First-principles data

| Crystal | Space group | System | Method | Remark | Result | observed |
|---|---|---|---|---|---|---|
| monoclinic In$_3$PAsSb | Cm | (010) slab, t$_{film}$ = 8.9 Å | HSE06 | - | electron affinity χ 3.64 eV | - |
| ordered As$_2$Te$_{1.5}$Se$_{1.5}$ | - | sheet | PBEsol | doubtful | electron affinity χ 3.67 eV | - |
| monoclinic ordered Sb$_2$S$_{1.5}$Te$_{1.5}$ | C2/m | (010) slab, t$_{film}$ = 6.1 Å | r²SCAN | doubtful: it includes the strain energy of another functional's geometry | γ$_{surf}$ 0.37 J/m2 | - |
| trigonal PdTeSe | P3m1 | (11-20) slab, t$_{film}$ = 9.8 Å | PET-OMat-S (machine-learned potential) | - | γ$_{surf}$ 0.56 J/m2 | - |
| orthorhombic ordered Sn$_{0.5}$Si$_{0.5}$O$_2$ | Cmmm | neutral $\mathrm{Vac_{O}}$ center (3-fold site), 24-site supercell, all Δμ = 0 relative to the elemental phases | SevenNet-0 (machine-learned potential) | - | defect formation enthalpy ΔH$_f$ 4.26 eV | - |
| Ga3Sn | - | (010) film, about 8 Å thick (on the ordered crystal's own axes), with Pb for the outermost Sn | PBEsol | - | mean density of states in a window of roughly ±0.2 eV centred on E$_F$ 0.260 states/eV per atom | - |
| monoclinic In$_6$Te$_2$Se$_3$S | Cm | sheet, 2L | r2SCAN+D3(BJ) | - | calculated lowest direct bandgap 1.469 eV | - |
| orthorhombic GeC$_3$ | Imm2 | (100) slab, t$_{film}$ = 4.2 Å | PBE | doubtful: it includes the strain energy of another functional's geometry | γ$_{surf}$ 1.13 J/m2 | - |
| HfTiZr2O8 | C222 | - | PBE0 | doubtful: it includes the strain energy of another functional's geometry | ΔH$_{mix}$ relative to HfZrO$_4$ (I-4m2) and TiZrO$_4$ (I-4m2) 3.924 meV/atom | - |
| W3MoSi8 | P2/m | As substituting for Si (site 4 of 4), 1 in 16 | MACE-MPA-0 (machine-learned potential) | - | substitution energy E$_{sub}$ 1.49 eV | - |
| SrCa | P4/mmm | - | PBEsol+D3(BJ) | - | V/N 43.3 Å³/atom | - |
| tetragonal Ba$_2$F$_2$BrCl | P4mm | $\mathrm{O_{Cl}}$ center, 1 out of 4 | PBEsol | doubtful | largest on-site spin moment 0.527 μB | - |
| WMoS4 | Pmmn | - | r2SCAN+D3(BJ) | - | unit-cell edge length a 3.169 Å; cell parameter along the b axis 12.36 Å; c 5.491 Å | - |
| MoSi$_2$ | - | (001) film, ~8 Å thick | rSCAN | - | work function 4.61 eV | - |
| Mg8SiGe3 | Pm-3m | neutral Si-on-Ge antisite, 24-atom cell, from the pure elements | r²SCAN | - | defect formation enthalpy ΔH$_f$ 0.45 eV | - |
| rhombohedral Sb2Se3 | R-3m | - | PET-MAD-S 1.6+D3(BJ) (machine-learned potential) | - | enthalpy of formation -0.29 eV/atom | Sb2Se3 (phase not stated): formation enthalpy -133 kJ/mol (298.15 K, derived from enthalpy of mixing at 935 K, liquid mixing calorimetry) |